monoclinic ZrO2 in P21/c, Sr on Zr's site next to Ti on Zr's site by DFT-HSE06 (remark: the host may rearrange around Sr_Zr–Ti_Zr(0); shallow levels aren't counted) -> highest thermodynamically stable charge state 0 e
Au1 Nd2 O1 P2(20$\bar{1}$) slab in C2/m, #12, top layer O, then Nd by DFT-r2SCAN -> electron work function 2.88 eV
delafossite AgInO2 in R-3m, interstitial In by r2SCAN with HSE06 band edges (remark: further charges may be stable) -> PL band width W(300 K) for electron capture by the +2 state 0.28 eV
Cl1 Hg1 Li1 O1 in Pmma, #51 by r2SCAN+rVV10 -> E$_{exf}$ per unit area 73.3 meV/Å^2, energy cost per atom of exfoliating a layer 149 meV atom⁻¹, exfoliation energy E$_{exf}$ with the layer frozen at its bulk geometry 89.5 meV/Å^2
zinc-blende GaAs, $\mathrm{V_{Ga}}$–$\mathrm{As_{Ga}}$ center by DFT-HSE06 (remark: As_Ga–v_Ga can rearrange into a lower defect; v_Ga can rearrange into a lower defect) -> E$_{bind}$ (Fermi level in the middle of the gap, positive = bound) 1.59 eV, E$_{bind}$ (Fermi level at the conduction band minimum, positive = bound) 0.52 eV, E$_{bind}$ (neutral defects, positive = bound) 1.99 eV
Ba2 O1 P2 Sc2 in I4/mmm, #139 by r2SCAN+rVV10 -> E$_{exf}$ per unit area 42.1 meV/Å^2, energy cost per atom of exfoliating a layer 107 meV atom⁻¹, Fermi-level DOS of the isolated layer 0.66 per eV per atom, monolayer WF 2.83 eV, net magnetisation M of the isolated layer 0.58 μB per formula unit
Y4Al2O9 in P21/c, Al vacancy, site 4e at 0.09 0.68 0.38 by DFT-HSE06 (remark: further charges may be stable) -> (−/0) charge transition level above the VBM 2.21 eV, (−/0) charge transition level below the CBM 3.91 eV, (3−/−) charge transition level above the VBM 2.70 eV, (3−/−) charge transition level below the CBM 3.42 eV
O3 Sn1 Ti1 in P2$_{1}$/m, #11, $\mathrm{V_{Ti}}$ center by r2SCAN+rVV10 with HSE06 band edges (remark: further charges may be stable) -> number of unpaired electrons (q = +1) 1, number of unpaired electrons (q = 0) 0.00, number of unpaired electrons (q = -2) 0.00, number of unpaired electrons (q = -4) 0.00